| compound | symmetry | case | theory | result |
|---|---|---|---|---|
| InAlP2 | P-4m2 | +2.4% biaxial strain in the (100) plane, other dimensions held | DFT-PBEsol | mean distance to the nearest neighbour 2.455 Å; shortest distance from P to its first shell of neighbours 2.413 Å; longest distance from P to its first shell of neighbours 2.574 Å |
| tetragonal LaRh₂Si₂ | I4/mmm | in the LaCu₂Si₂ lattice | DFT-PBEsol | mean distance to the nearest neighbour 2.543 Å; mean distance from the Rh site to its 4 nearest neighbours 2.390 Å |
| Nb₂AlC MAX phase | P6₃/mmc | (101̄0) plane strained biaxially by -4.5%, remaining dimensions unchanged | DFT-PBEsol | mean distance to the nearest neighbour 2.267 Å; shortest distance from Nb to its first shell of neighbours 2.119 Å; longest distance from Nb to its first shell of neighbours 2.147 Å |
| W3Nb2 | R-3m | on the lattice of W3Mo2 | DFT-PBEsol | mean distance to the nearest neighbour 2.703 Å; mean distance from the Nb site to its 8 nearest neighbours 2.733 Å |
| trigonal AlBP₂ | P3m1 | (112̄0) plane strained biaxially by +1%, remaining dimensions unchanged | DFT-PBEsol | mean distance to the nearest neighbour 2.091 Å; shortest distance from P to its first shell of neighbours 1.991 Å; longest distance from P to its first shell of neighbours 2.400 Å |
| cubic cobalt monosilicide | P2₁3 | in the OsSi lattice | DFT-PBEsol | mean distance to the nearest neighbour 2.304 Å; mean distance from the Co site to its 4 nearest neighbours 2.355 Å |
| tetragonal IrCuGa₂ | P4/mmm | in the IrCuAl₂ lattice | DFT-r2SCAN | mean distance to the nearest neighbour 2.562 Å; mean distance from the Ga site to its 8 nearest neighbours 2.577 Å |
| cubic AuAgLi₂ | Fm3̄m | in the AuAgZn₂ lattice | DFT-PBEsol | mean distance to the nearest neighbour 2.703 Å; mean distance from the Li site to its 8 nearest neighbours 2.703 Å |
| rock-salt calcium monoselenide | - | (001) plane strained biaxially by +2.4%, remaining dimensions unchanged | DFT-PBEsol | mean distance to the nearest neighbour 2.931 Å; shortest distance from Ca to its first shell of neighbours 2.931 Å; longest distance from Ca to its first shell of neighbours 3.002 Å |
| hexagonal tantalum diboride | - | (112̄0) plane strained biaxially by -3%, remaining dimensions unchanged | DFT-PBEsol | mean distance to the nearest neighbour 1.936 Å; shortest distance from Ta to its first shell of neighbours 2.350 Å; longest distance from Ta to its first shell of neighbours 2.380 Å |
| alpha′-Ag3In | Pm-3m | -1% biaxial strain in the (001) plane | DFT-PBEsol | mean distance to the nearest neighbour 2.898 Å; shortest distance from In to its first shell of neighbours 2.898 Å |
| trigonal Pt₂Ga₃ | P3̄m1 | in the Ni₂Ga₃ lattice | DFT-PBEsol | mean distance to the nearest neighbour 2.355 Å; mean distance from the Pt site to its 11 nearest neighbours 2.552 Å |
| rock-salt strontia | - | (001) plane strained biaxially by -3%, remaining dimensions unchanged | DFT-PBEsol | mean distance to the nearest neighbour 2.485 Å; shortest distance from Sr to its first shell of neighbours 2.485 Å; longest distance from Sr to its first shell of neighbours 2.561 Å |
| zinc-blende ZnS | - | (001) plane strained biaxially by +2%, remaining dimensions unchanged | DFT-PBEsol | mean distance to the nearest neighbour 2.348 Å; shortest distance from S to its first shell of neighbours 2.348 Å; longest distance from S to its first shell of neighbours 2.348 Å |
| tetragonal BeSnS₂ | P4̄m2 | in the BeZnS₂ lattice | DFT-PBEsol | mean distance to the nearest neighbour 2.106 Å; mean distance from the Sn site to its 4 nearest neighbours 2.520 Å |
| rutile SnO2 | P42/mnm | +3% biaxial strain in the (001) plane, other dimensions held | DFT-PBEsol | mean distance to the nearest neighbour 2.089 Å; shortest distance from Sn to its first shell of neighbours 2.089 Å; longest distance from Sn to its first shell of neighbours 2.139 Å |